Simulation summary

Formula & System & Functional & Distance between the central Si and the leaving O [angstrom] & new-bond length d(Si–F) [angstrom] & Angle θ between the newly formed bond and the bond to the leaving group (LG) [°] \\
\hline
intermediate for Si-O bond breaking in wet etching of SiO2 by aqueous HF2⁻ (cluster model Si(OH)3-OSi(OH)3) & 2 further explicit waters, etchant at 1 mol/L, associative path; at this point: adduct & B3LYP-D4/C-PCM & 1.653 & 1.745 & 92 \\